C8H7ClO2Ru (P-1), under biaxial strain of +2% in the (001) plane
functional: B1WC
calculated E_gap: 4.0 eV

TiMo2S8 (P-3m1), on the lattice of ZrMo2S8
functional: HSE06+D3(BJ)
calculated E_gap: 0.7 eV

87R-silicon carbide, under biaxial strain of -2.4% in the (11-20) plane
functional: DFT (PBEsol)
calculated E_gap: 1.5 eV
expt.: unstrained SiC (4H, P63mc): band gap = 3.27 eV

lanthanum platinum oxide La4PtO8 (Cmmm)
functional: r2SCAN+D3(BJ)-ATM
calculated E_gap: 2.2 eV

Sr-Hf-Pt-Ga compound Sr2HfPt4Ga3 (P-4m2)
functional: HSE06 hybrid DFT
calculated E_gap: 0.0 eV

scandium copper indium oxide Sc2CuInO5 (P3m1)
functional: r2SCAN meta-GGA
calculated E_gap: 0.0 eV

bismuth-IV (Cmce), under uniaxial strain of -2% in the [010] direction
functional: PBEsol+D3(BJ)
calculated E_gap: 0.0 eV
expt.: Bi (phase not stated): band gap = 0.8 eV (monolayer, planar honeycomb bonded to SiC(0001), topologically nontrivial gap)

AgGaSe2 (silver gallium selenide) (P3m1)
functional: MVS
calculated E_gap: 1.0 eV
expt.: AgGaSe2 (I-42d): band gap = 1.83 eV (direct)